DFT results

| crystal | symmetry | case | functional | critical temperature for disordering predicted by a machine-learned interatomic potential's cluster expansion [K] | complete disordering temperature (MLIP-based cluster expansion) [K] | cluster-expansion antisite content at 1000 K based on a machine-learning force field [%] | ordering energy from an MLIP-based cluster expansion [meV/atom] |
|---|---|---|---|---|---|---|---|
| NbFe3Ni12 | P4/mmm | pair: Fe Nb | PET-OMATPES, in a cluster expansion on structures that the potential relaxed and DFT didn't | 540 | 590 | 75 | 10 |